With LAK on r2SCAN geometries, we obtain for an O atom (bonded to 2 In and 1 Zn; 3.54 Å from the defect) at interstitial H (charge -1; as a hydroxyl; nearest metals Ga at 2.4 Å, Zn at 2.8 Å, In at 2.9 Å, Ga at 3.0 Å and Ga at 3.2 Å) in low-density non-crystalline InGaZnO4 (mass density 5.24 g/cm³) (remark: such values missed their lab check; a learned potential made the glass; it may ionize in a larger cell; metals trap two of the electrons, and in HSE06 such forms are almost never as stable as charge +1; includes a lasting rearrangement of the glass) a ¹⁷O quadrupole coupling constant (C_Q) of 4.01 MHz.